compound & symmetry & case & functional & change in cell volume [%] \\
\hline
dolomite (CaMgC$_2$O$_6$) & - & at 12 GPa & DFT-PBEsol & -9.851 \\
γ-TiCu & P4/nmm & at 6 GPa & DFT-PBEsol & -3.697 \\
Be & P6$_3$/mmc & at 1.5 GPa & DFT-PBEsol & -1.181 \\
LiBSiO4 & I-4 & at 5 GPa & DFT-PBEsol & -4.565 \\
LaAlGe & I4$_1$md & at 0.5 GPa & DFT-PBEsol & -0.628 \\
wurtzite BP & P6$_3$mc & at 4 GPa & DFT-PBEsol & -2.229 \\
tetragonal Pt$_2$Si & - & at 7.5 GPa & DFT-r2SCAN & -3.019 \\
rutile GeO$_2$ & P4$_2$/mnm & at 6 GPa & DFT-PBEsol & -2.480 \\
alpha-MgH2 & P42/mnm & at 2.5 GPa & DFT-PBEsol & -4.474 \\
A-La$_2$O$_3$ & - & at 8 GPa & DFT-PBEsol & -5.952 \\
γ-TiAl & P4/mmm & at 4 GPa & DFT-PBEsol & -3.065 \\
rhombohedral Al4C3 & R-3m & at 8 GPa & DFT-PBEsol & -4.343 \\
NbSiAs & P4/nmm & at 4 GPa & DFT-PBEsol & -2.264 \\
delafossite CuAlO2 & R-3m & at 4 GPa & DFT-PBEsol & -2.187 \\
PbTiO$_3$ & P4mm & at 12 GPa & DFT-PBEsol & -8.877 \\
2H-ZnS & - & at 10 GPa & DFT-PBEsol & -9.663 \\